Calculated properties

Task: estimate the r2SCAN result for the (01-15) surface of Zr4CN3 (space group R-3m).
Answer: surface energy per unit area 1.9 J m⁻²

Task: estimate the r2SCAN result for the (331) surface plane of half-Heusler SnPtTi (remark: may be polar).
Answer: surface energy per unit area 1.9 J m⁻²

Task: estimate the r2SCAN result for the (001) surface plane of Au<sub>2</sub>Y<sub>5</sub> (space group C2/c, monoclinic).
Answer: surface energy per unit area 1.1 J m⁻²

Task: estimate the r2SCAN result for the (101) surface of NdP5 (space group P21/m).
Answer: surface energy per unit area 0.8 J m⁻²

Q: What does r2SCAN give for the (10-14) surface plane of alpha-Rh<sub>2</sub>O<sub>3</sub>?
A: The surface energy per unit area is 1.9 J m⁻².

Task: estimate the r2SCAN result for the (010) surface plane of CrZn<sub>3</sub>N<sub>4</sub> (space group Pmn2<sub>1</sub>, orthorhombic) (NSP calculation).
Answer: surface energy per unit area 1.0 J m⁻²

Q: What does r²SCAN+rVV10 give for the (31-1) surface plane of GeI<sub>2</sub>Cl<sub>2</sub> (space group C2/c, monoclinic) (remark: perhaps lowered by a distortion)?
A: The surface energy per unit area is 0.1 J m⁻².

Q: What does r²SCAN+rVV10 give for the (101) surface of CdSiP2 (space group I-42d) (remark: perhaps lowered by a distortion)?
A: The surface energy per unit area is 1.1 J m⁻².

Q: What does LDA give for the (201) surface of BaPd2In (space group Pnma)?
A: The surface energy per unit area is 0.9 J m⁻².

Q: What does r²SCAN+rVV10 give for the (10-1) surface of Zn3(AsO4)2·4H2O (space group P-1)?
A: The surface energy per unit area is 0.7 J m⁻².

Task: estimate the r2SCAN result for the (010) surface plane of Ni<sub>5</sub>Fe<sub>7</sub> (space group Cmmm, orthorhombic).
Answer: surface energy per unit area 2.5 J m⁻²

Task: estimate the r2SCAN result for the (11-1) surface plane of BaS<sub>2</sub>C<sub>2</sub>N<sub>2</sub> (space group C2/c, monoclinic).
Answer: surface energy per unit area 0.2 J m⁻²

Task: estimate the r²SCAN+rVV10 result for the (001) surface plane of BaNaBS<sub>3</sub> (space group P2<sub>1</sub>/c, monoclinic).
Answer: surface energy per unit area 0.5 J m⁻²

Q: What does r2SCAN give for the (10-11) surface plane of Ag<sub>2</sub>BaO<sub>2</sub> (space group P-3m1, trigonal) (remark: perhaps lowered by a distortion)?
A: The surface energy per unit area is 0.4 J m⁻².

Task: estimate the r²SCAN+D4 result for the (011) surface plane of C<sub>6</sub>F<sub>8</sub> (space group P2<sub>1</sub>/c, monoclinic).
Answer: surface energy per unit area 0.1 J m⁻²

Task: estimate the r²SCAN+rVV10 result for the (112) surface plane of Cu<sub>3</sub>AsTe<sub>4</sub> (space group I-42m, tetragonal).
Answer: surface energy per unit area 0.5 J m⁻²

Q: What does r2SCAN give for the (021) surface of C49 TiSi2 (space group Cmcm)?
A: The surface energy per unit area is 1.6 J m⁻².

Task: estimate the r2SCAN result for the (1-10) surface plane of Mn<sub>3</sub>Li<sub>2</sub>O<sub>7</sub> (space group P-1, triclinic).
Answer: surface energy per unit area 0.5 J m⁻²

Task: estimate the r2SCAN result for the (100) surface plane of alpha-ZnCl<sub>2</sub>.
Answer: surface energy per unit area 0.3 J m⁻²

Task: estimate the r2SCAN result for the (10-10) surface plane of GaV<sub>8</sub> (space group R-3, rhombohedral).
Answer: surface energy per unit area 2.3 J m⁻²

Q: What does r²SCAN+rVV10 give for the (201) surface plane of CaSbS<sub>2</sub>Br (space group C2/m, monoclinic)?
A: The surface energy per unit area is 0.4 J m⁻².

Task: estimate the r2SCAN result for the (110) surface of Fe2MnAl (space group I4/mmm).
Answer: surface energy per unit area 2.1 J m⁻²

Q: What does r²SCAN+rVV10 give for the (01-13) surface of Hg3Te2S (space group P3m1)?
A: The surface energy per unit area is 0.3 J m⁻².

Q: What does r2SCAN give for the (112) surface plane of AlCoFe<sub>2</sub> (space group Immm, orthorhombic)?
A: The surface energy per unit area is 2.3 J m⁻².

Task: estimate the r2SCAN result for the (101) surface plane of Ta<sub>3</sub>O<sub>8</sub> (space group Pmma, orthorhombic).
Answer: surface energy per unit area 0.8 J m⁻²

Q: What does r²SCAN+rVV10 give for the (21-30) surface plane of hexagonal antiperovskite Ba<sub>3</sub>SbN (space group P6<sub>3</sub>/mmc, hexagonal) (remark: perhaps lowered by a distortion)?
A: The surface energy per unit area is 0.7 J m⁻².

Task: estimate the PBEsol result for the (110) surface of Ti2Cu3 (space group P4/nmm).
Answer: surface energy per unit area 2.0 J m⁻²

Q: What does r²SCAN+rVV10 give for the (120) surface of CuSbSe (space group Pmn21)?
A: The surface energy per unit area is 0.6 J m⁻².

Task: estimate the r2SCAN result for the (10-11) surface plane of CrScTeO<sub>6</sub> (space group P321, trigonal) (remark: may be polar).
Answer: surface energy per unit area 1.3 J m⁻²

Task: estimate the r²SCAN+rVV10 result for the (102) surface plane of Bi<sub>2</sub>AgAc (space group P4/nmm, tetragonal).
Answer: surface energy per unit area 0.8 J m⁻²

Q: What does r2SCAN give for the (210) surface plane of Fe<sub>4</sub>HfAs<sub>2</sub> (space group P4<sub>2</sub>/mnm, tetragonal)?
A: The surface energy per unit area is 1.4 J m⁻².

Task: estimate the r2SCAN result for the (101) surface plane of Ga<sub>6</sub>Fe<sub>6</sub>Y (space group Immm, orthorhombic).
Answer: surface energy per unit area 1.6 J m⁻²